## bare Mo(110), triethylaluminium adsorbed on a full inhibitor layer of butanethiol (bound by BuSH → C4H9S* + ½ H2; 5.9 per nm²), 1.54 nm² cell
transition-state theory on optB88-vdW//r2SCAN+rVV10 results
remark: not checked against measurements; with estimated vibrations
log10 of the molecular desorption rate constant in s⁻¹ at 150 °C: 10.3
log10 of the molecular desorption rate constant in s⁻¹ at 250 °C: 11.7
log10 of the molecular desorption rate constant in s⁻¹ at 350 °C: 12.6

## the reaction CNC(CH3)NCHO* + O* → CNC(CH3)NCO* + OH* on Ir(111)
rev-vdW-DF2 results
remark: not checked against measurements
reaction energy relative to isolated adsorbed species, without coadsorbate interactions: 0.02 eV